According to r2SCAN+rVV10, CsPaO3 in Cmcm has a magnetic moment of 0.00 μ_B/atom. At the r2SCAN+rVV10 level, TiPdPb in F-43m shows a magnetic moment of 0.00 μ_B/atom. At the r2SCAN+rVV10 level, barium uranate in P21/c shows a magnetic moment of 0.00 μ_B/atom. At the HSE06+D3 level, beta-Cu2HgI4 in I-42m shows a magnetic moment of 0.00 μ_B/atom. At the r²SCAN level, LuOF in Fddd shows a magnetic moment of 0.00 μ_B/atom. According to r²SCAN, CaLu2CF4 in R-3m has a magnetic moment of 0.00 μ_B/atom. According to r2SCAN+rVV10, CrBrCl2 in C2/m (remark: the magnetic order is undecided) has a magnetic moment of 0.75 μ_B/atom. According to r²SCAN, Li2CaMo2N4 in R-3m has a magnetic moment of 0.00 μ_B/atom.